At the HISS level, N on O's site with added H near the interface of amorphous Al2O3 on β-Ga2O3(-201) (3.3 Å into the β-Ga2O3 from interface 1) (remark: one site in one model; shallow levels aren't counted; the passivant doesn't stay bonded at the defect; includes a wider rearrangement of the stack; a more oxidized form may be more stable; a charge that is stable in HSE06 wasn't tried in r2SCAN; its depth differs with its charge) shows a lowest-formation-energy charge state, E$_{F}$ at VBM of β-Ga$_{2}$O$_{3}$ of 6 e and a stable charge with the Fermi level at the CBM of β-Ga$_{2}$O$_{3}$ of 0.00 e. According to HISS, an O monovacancy close to the am-SiO$_{2}$/beta-Ga$_{2}$O$_{3}$(010) heterointerface (3.1 Å into the amorphous SiO2 from interface 1, at a site bonded to 2 Si) (remark: one site in one model; shallow levels aren't counted; a nearby site is lower; a lower state of another sort isn't counted) has a lowest-formation-energy charge state, E$_{F}$ at VBM of β-Ga$_{2}$O$_{3}$ of 2 e and a stable charge with the Fermi level at the CBM of β-Ga$_{2}$O$_{3}$ of 0.00 e.